DFT results

At the N12-SX level, tetragonal Cs₂MgPbP₂ (space group P4̄m2) shows a theoretical band gap of 0.00 eV.
According to DFT (LDA), tetragonal Nb₂MnPd₉ (space group P4/mmm) has a magnetic moment of 0.42 μB/atom.
According to HSE06+BSE, ScAl3N4 (space group R3m) has a binding energy of the lowest direct exciton of 0.640 eV, an energy of the lowest bright exciton of 3.820 eV and a refractive index at 589 nm with excitons of 2.365.
At the PET-OMat-S (machine-learned potential) level, rhombohedral Nb₆Cu₇ (space group R3̄m) shows a volume of 14.8 Å³/atom.
At the DFT-r2SCAN level, Pd3Pt3Al8 (space group P2/m) shows a formation energy of -0.77 eV/atom.
According to PBEsol+SOC, L12 Pt₃Al (-0.8% biaxial strain in the (110) plane) has a theoretical band gap of 0.00 eV.
According to DFT-HSE06, orthorhombic GeSi₅ (space group Fmm2) (on the lattice of SnSi5) has a theoretical smallest direct gap of 0.849 eV.
At the DFT-r2SCAN level, orthorhombic Ta₇W (space group Cmmm) (+1% uniaxial strain along [100]) shows a density of states within about 0.2 eV of the Fermi level of 1.162 states/eV per atom, an energy relative to the unstrained cell of 0.919 meV/atom and a uniaxial stress, positive in tension of 1.437 GPa.
According to DFT-r2SCAN, V5Ru2Fe (space group I4/mmm) (+2% uniaxial strain along [001], other dimensions held) has a theoretical band gap of 0.00 eV.
At the AM05 level, tetragonal Ru₄PtGa₅ (space group P4/mmm) shows a density of states within about 0.2 eV of the Fermi level of 0.703 states/eV per atom.
According to SCAN+rVV10, tetragonal Tl₂NbO₃F (space group I4mm) (remark: doubtful) has an electron effective mass of 0.48 m_e.
According to DFT-r2SCAN, cubic La₂SbTe (space group Fd3̄m) has a theoretical band gap of 0.00 eV.